Calculated properties

crystal & case & method & remark & result \\
\hline
S substituting for O near the interface of amorphous HfO$_{2}$ on single-layer MoS$_{2}$ & 1.4 Å from interface 2 in a-HfO$_{2}$, coordinated by 3 Hf & HSE06+D3(BJ) & one site in one model; includes a wider rearrangement of the stack; its depth differs with its charge; this method missed its lab check & ε(+4/+2) − E$_{VBM}$ (monolayer MoS$_{2}$) 0.70 eV; adiabatic (+4/+2) trap level below the monolayer MoS$_{2}$ conduction band 1.42 eV; thermodynamic charge-state transition energy (+4/+2) measured from the valence band top of amorphous HfO$_{2}$ 1.60 eV; separation between the amorphous HfO$_{2}$ conduction-band edge and the +4/+2 trap level, E$_{C}$ − E$_{t}$ 3.95 eV \\
interstitial H near the interface of amorphous Al2O3 on monolayer MoS2 & 6.5 Å into the amorphous Al2O3 from interface 1, bonded to 1 O at charge +1, bonded to 2 Al at charge -1 & TASK & one site in one model; one charge is only metastable; its depth differs with its charge; the same calculation in HSE06 missed its lab check & ε(+1/-1) − E$_{VBM}$ (monolayer MoS$_{2}$) 1.96 eV \\